| Compound | System | Functional | Remark | Spin population summed over all Al atoms [electrons] | Spin population summed over all Ga atoms [electrons] | Spin population summed over all Ge atoms [electrons] | Spin population summed over all O atoms [electrons] |
|---|---|---|---|---|---|---|---|
| corundum (Al₂O₃) | germanium-gallium pair (GeAl–GaAl), defect charge 0, electron spin 1/2, point symmetry ~C3 | r2SCAN on HSE06 geometries | this charge is never the stable one | 0.02 | 0.00 | 0.39 | 0.59 |